According to DFT (PBEsol), Ni2As (space group P-62m) has a volume of 12.1 Å³/atom.

At the DFT-LDA level, the Pb_Bi defect in Hg3Bi2S2Cl8 (space group C2/m) (16.7% Pb) shows a net spin moment of the cell of 0.993 μB and a largest spin moment on one atom of 0.166 μB.

According to hybrid DFT (HSE06), a (110)-oriented surface of zincblende SiGe (space group F-43m) (4.0 Å film, hydrogen-capped) has a computed band gap of 2.90 eV. Measurements on Si0.5Ge0.5 (alloy, amorphous) find an optical gap of 1.45 eV (film, hydrogenated a-Si,Ge:H, about 50 at.% Ge, glow discharge, Tauc plot).

According to DFT (r2SCAN), the neutral Zn_Te defect in Zn2TeSe (space group P-4m2) (32-atom cell, from the pure elements) has a defect formation energy of 3.06 eV.

According to DFT-LDA, a (11-20)-oriented surface of CdSnAs2 (space group R-3m) (6.0 Å film) has a work function of 4.64 eV.

According to LAK, Fe14CoPd (space group Pm-3m) (remark: doubtful: it includes the strain energy of another functional's geometry) has an energy of formation of -0.01 eV/atom.

At the PET-OMAD-S (machine-learned potential) level, CdZn5S3Se3 (space group Cm) shows a volume of 21.6 Å³/atom.

According to PET-OMat-S (machine-learned potential), NbWMo (space group Fmm2) has a volume of 16.7 Å³/atom.